GaAs (F-43m) with Sn on 3.7% of the Ga sites (8.1×10²⁰ cm⁻³), periodic array of neutral dopants, at the undoped r2SCAN lattice; r²SCAN (remark: not checked against measurements; rough, as the carriers share unlike valleys); calculated change in E$_{g}$ due only to the lattice strain from the dopants -0.128 eV
gallium-doped germanium (Fd-3m) with a substitutional dopant concentration of 8.1×10²⁰ cm⁻³ (1.85 at.%), periodic dopants in the neutral charge state, lattice vectors of the r2SCAN-relaxed undoped host; r²SCAN (remark: not checked against measurements); calculated change in E$_{g}$ due only to the lattice strain from the dopants 0.000 eV
arsenic-doped germanium (Fd-3m) with a substitutional dopant concentration of 8.1×10²⁰ cm⁻³ (1.85 at.%), periodic dopants in the neutral charge state, lattice vectors of the r2SCAN-relaxed undoped host; r²SCAN (remark: not checked against measurements; rough, as the carriers share unlike valleys); calculated change in E$_{g}$ due only to the lattice strain from the dopants -0.021 eV
germanium-doped silicon (Fd-3m) with a substitutional dopant concentration of 7.7×10²⁰ cm⁻³ (1.56 at.%), periodic dopants in the neutral charge state, lattice vectors of the r2SCAN-relaxed undoped host; r²SCAN (remark: not checked against measurements); calculated change in E$_{g}$ due only to the lattice strain from the dopants 0.003 eV
arsenic-doped silicon (Fd-3m) with a substitutional dopant concentration of 3.9×10²⁰ cm⁻³ (0.781 at.%), periodic dopants in the neutral charge state, lattice vectors of the r2SCAN-relaxed undoped host; r²SCAN (remark: not checked against measurements); calculated change in E$_{g}$ due only to the lattice strain from the dopants 0.000 eV
heavily tellurium-doped silicon (Fd-3m, 3.12% of sites substituted, 1.5×10²¹ cm⁻³), periodic dopants in the neutral charge state, lattice vectors of the r2SCAN-relaxed undoped host; r²SCAN (remark: not checked against measurements); calculated change in E$_{g}$ due only to the lattice strain from the dopants 0.027 eV
indium-doped silicon (Fd-3m) with a substitutional dopant concentration of 9.2×10²⁰ cm⁻³ (1.85 at.%), periodic dopants in the neutral charge state, lattice vectors of the r2SCAN-relaxed undoped host; r²SCAN (remark: not checked against measurements); calculated change in E$_{g}$ due only to the lattice strain from the dopants 0.019 eV
Ge (Fd-3m) with Sb on 0.781% of the Ge sites (3.4×10²⁰ cm⁻³), periodic array of neutral dopants, at the undoped r2SCAN lattice; r²SCAN (remark: not checked against measurements; rough, as the carriers share unlike valleys); calculated change in E$_{g}$ due only to the lattice strain from the dopants -0.023 eV